* Ga3Y5 [C2/m, monoclinic], Vac_Y^0 center (site 3 of 4), 32-atom cell: DFT-HSE06 electronic density of states near the Fermi level (within about 0.4 eV) 0.645 states/eV per atom
* Ba6RhSb2 [P31m, trigonal], C_i^0 center, 27-atom cell: DFT-r2SCAN electronic density of states near the Fermi level (within about 0.4 eV) 0.662 states/eV per atom
* Ga3Mn2 [P4/m, tetragonal]: HSE12 electronic density of states near the Fermi level (within about 0.4 eV) 0.324 states/eV per atom, spin polarisation in the vicinity of the Fermi level -25.23 %, maximum local spin moment 4.030 Bohr magnetons
* C7Nb2STa8 [C2/m, monoclinic], middle pair: DFT-r2SCAN electronic density of states near the Fermi level (within about 0.4 eV) 0.347 states/eV per atom, E_int of the pair (< 0 for attraction) 0.122 eV
* AlFe4Si3 [P4/mmm, tetragonal], Sn_Al center, 1 in 4: DFT-HSE06 electronic density of states near the Fermi level (within about 0.4 eV) 0.123 states/eV per atom
* AsGaS2Y4 [P2/m, monoclinic], P_S center (site 2 of 2), 1 in 8: DFT-PBEsol electronic density of states near the Fermi level (within about 0.4 eV) 0.375 states/eV per atom
* Ca2Cu4AlGe3 [C222], Co substituting for Cu (site 2 of 3), 1 in 12: HSE12s (remark: doubtful: the cell isn't fully relaxed) electronic density of states near the Fermi level (within about 0.4 eV) 0.343 states/eV per atom, spin polarisation in the vicinity of the Fermi level -0.47 %, net spin magnetic moment per cell 1.994 Bohr magnetons, maximum local spin moment 2.080 Bohr magnetons
* La6PSb5 [C2/m, monoclinic]: LAK electronic density of states near the Fermi level (within about 0.4 eV) 0.115 states/eV per atom
* delta′-niobium(III) nitride, As_Nb center, 1 in 24: r2SCAN+rVV10 electronic density of states near the Fermi level (within about 0.4 eV) 0.199 states/eV per atom
* Co3Fe5 [R-3m, rhombohedral], Ru_Fe center (next to 5 Co and 3 Fe), 1 in 20: DFT-PBEsol electronic density of states near the Fermi level (within about 0.4 eV) 0.745 states/eV per atom, spin polarisation in the vicinity of the Fermi level -33.36 %, net spin magnetic moment per cell 71.72 Bohr magnetons, maximum local spin moment 2.761 Bohr magnetons
* Ta6Nb [R-3], neutral Nb vacancy, 35-atom cell: DFT-r2SCAN electronic density of states near the Fermi level (within about 0.4 eV) 1.239 states/eV per atom
* SSc4Se5 [C2/m, monoclinic], P_Se center (site 1 of 3), 1 in 15: DFT-PBEsol (remark: doubtful: it relaxed to a cell whose proportions differ from the given one's by over 8%) electronic density of states near the Fermi level (within about 0.4 eV) 0.218 states/eV per atom